First-principles data

AsCuSe2 [Pnma], gap: HSE06, wavelength: 2000, height: 310 by MPB, on r2SCAN+rVV10 with the gap of HSE06 -> least pitch of two waveguides at 2000 nm 969 nm